- β-Si3N4 [P63/m], As on Si's site, charge 0, spin 1/2, about Cs symmetry, nucleus: N with 2 Si at 1.68 to 1.71 Å and 1 As at 1.93 Å, 1.93 Å from the atom with the most spin, mean of 2 alike: r²SCAN on HSE06 geometries (remark: this charge is never the stable one) quadrupole coupling eQVzz/h of ¹⁴N -2.44 MHz, net spin on the atom (in its Voronoi cell) 0.224 electrons
- boron nitride (BN) [F-43m, #216], B vacancy neighboring a N vacancy, charge +1, spin 1/2, about Cs symmetry, nucleus: N with 3 B at 1.52 Å, with the most spin: r²SCAN on HSE06 geometries quadrupole coupling eQVzz/h of ¹⁴N 1.98 MHz, net spin on the atom (in its Voronoi cell) 0.584 electrons
- wurtzite AlN [P63mc], vacancy of N, charge 0, spin 1/2, about Cs symmetry, nucleus: N with 4 Al at 1.88 to 1.90 Å, 3.59 Å from the atom with the most spin, mean of 2 alike: r²SCAN on HSE06 geometries quadrupole coupling eQVzz/h of ¹⁴N 0.20 MHz, net spin on the atom (in its Voronoi cell) 0.024 electrons
- gallium(III) nitride (GaN), O interstitial, charge -1, spin 1/2, about Cs symmetry, nucleus: N with 4 Ga at 1.91 to 2.00 Å, 2.55 Å from the atom with the most spin: r²SCAN on HSE06 geometries (remark: this charge is never the stable one) quadrupole coupling eQVzz/h of ¹⁴N -0.53 MHz, net spin on the atom (in its Voronoi cell) 0.096 electrons
- sinoite (disilicon dinitride oxide), F-for-O substitution neighboring a Si vacancy, charge -2, spin 1/2, about C1 symmetry, nucleus: N with 2 Si at 1.62 Å, 3.11 Å from the atom with the most spin: DFT-HSE06 (remark: the sign means little, as η is near 1) quadrupole coupling eQVzz/h of ¹⁴N -0.99 MHz, field-gradient asymmetry η 0.98
- monoclinic HfO2 [P21/c], C on O's site next to N on O's site, charge 0, spin 1/2, on the O site with 4 Hf at a mean 2.20 Å and the O site with 3 Hf at a mean 2.08 Å, about C1 symmetry, nucleus: N with 1 C at 1.46 Å and 4 Hf at 2.09 to 2.55 Å, part of the defect, 1.46 Å from the atom with the most spin: r²SCAN on HSE06 geometries (remark: this charge is never the stable one) quadrupole coupling eQVzz/h of ¹⁴N 2.76 MHz, net spin on the atom (in its Voronoi cell) 0.150 electrons
- alpha-quartz silicon dioxide, B-for-Si substitution neighboring a N-for-O substitution, charge 0, spin 1, about C1 symmetry, nucleus: N with 1 B at 1.63 Å and 1 Si at 1.78 Å, part of the defect and with the most spin: r²SCAN on HSE06 geometries (remark: the ground state is unsure; HSE06, which gave the structure, may spread the hole too far) quadrupole coupling eQVzz/h of ¹⁴N -4.06 MHz, net spin on the atom (in its Voronoi cell) 1.702 electrons